DFT results

GGA-PBEsol gives As2MgSi (space group Pna2_1, #33) a static ε_r of 12. r²SCAN gives Ca2CdO3 (space group P-3m1, #164) (at the lattice parameters of Ca2MgO3) a static ε_r of 12. GGA-PBEsol predicts that AgAuCs2S4Ti (space group C222, #21) has a static ε_r of 10. r²SCAN predicts that Al4S2Se3Te (space group P1, #1) has a static ε_r of 8.